Calculated properties

Q: What does r²SCAN give for YCsF₄ in Cmcm?
A: The density ρ is 3.74 g/cm^3, the decomposition energy ΔEd (compound minus competing phases) is 41 meV atom⁻¹ and the E_coh is 5.34 eV atom⁻¹.

Q: What does r2SCAN+rVV10 give for PdPbBr₆ in P4₂/m?
A: The density ρ is 5.56 g/cm^3, the decomposition energy ΔEd (compound minus competing phases) is -17 meV atom⁻¹ and the E_coh is 2.64 eV atom⁻¹.

Task: estimate the r²SCAN result for Mo₂LuNaO₈ in I4̄.
Answer: density ρ 5.85 g/cm^3, decomposition energy ΔEd (compound minus competing phases) -20 meV atom⁻¹ and E_coh 5.88 eV atom⁻¹

Task: estimate the optB86b-vdW result for marcasite-type ruthenium diantimonide.
Answer: density ρ 8.87 g/cm^3 and decomposition energy ΔEd (compound minus competing phases) -139 meV atom⁻¹
Experiment gives it a density of 9.18 g/cm³ (loellingite, 298 K).